Simulation summary

## AuCuSnBi [P3m1]
DFT-r2SCAN results
remark: doubtful
average v_F: 8.304 10⁵ m/s

## Ti3In [Pm-3m]
DFT-PBEsol results
remark: doubtful
average v_F: 2.009 10⁵ m/s

## Ag3Al [P-6m2]
DFT-r2SCAN results
remark: doubtful
average v_F: 11.88 10⁵ m/s

## SrLa2Ag [P4mm]
DFT-r2SCAN results
remark: doubtful
average v_F: 2.430 10⁵ m/s

## TiVCrMn [P4mm]
HSE12s results
average v_F: 4.465 10⁵ m/s